Calculated properties

Formula & Space group & Method & Result \\
\hline
CaTi2IrO8 & Cmmm & DFT-r2SCAN & elastic modulus c11 434 GPa; elastic modulus c12 45.0 GPa; elastic modulus c13 194 GPa; elastic modulus c22 361 GPa; elastic modulus c23 62.9 GPa; elastic modulus c33 356 GPa \\
Ni₄Y₃Si₄ & Immm, #71 & DFT-r2SCAN & colour parameter L* 74; colour parameter a* 2; b* value -2; chroma C* 3 \\